{"compound": "Lu2In3Ga3N8", "space_group": "P3m1", "method": "PET-MAD-S 1.6 (machine-learned potential)", "average volume per atom [Å3/atom]": 14.2}
{"compound": "Tl2Ga2S3Te", "space_group": "P3m1", "method": "LDA", "polycrystalline shear modulus in the Voigt-Reuss-Hill approximation [GPa]": 16.39, "Hill-averaged Young's modulus [GPa]": 42.08, "elastic stiffness c11 [GPa]": 76.39, "elastic stiffness c12 [GPa]": 23.02, "elastic stiffness c13 [GPa]": 15.36, "elastic stiffness c33 [GPa]": 44.45}
{"compound": "NaLi2Ta3O6 (sodium lithium tantalum oxide)", "space_group": "Cm", "method": "PET-OMAD-S (machine-learned potential)", "remark": "without LO-TO splitting", "ω_max(Γ) [1/cm]": 629}
{"compound": "intermetallic CaPt5Bi6", "space_group": "R32", "method": "BEEF-vdW", "remark": "doubtful: the cell and its end members may not have kept one structure", "enthalpy of mixing ΔH_mix from the P63/mmc end members CaBi and PtBi [meV per atom]": 16.97}